Simulation summary

rev-vdW-DF2 predicts that Hf(NH$_2$)I adsorbed on the Hf/N termination of HfN(100) (remark: the program warned about an electronic state) has a shortest bond from adsorbate Hf to surface N of 2.07 Å, a shortest bond from adsorbate Hf to surface Hf of 3.10 Å, a shortest bond from adsorbate I to surface Hf of 3.08 Å, a shortest bond from adsorbate N to surface Hf of 2.32 Å, a Hf-I bond length within the adsorbate of 2.84 Å and a Hf-N bond length within the adsorbate of 2.14 Å.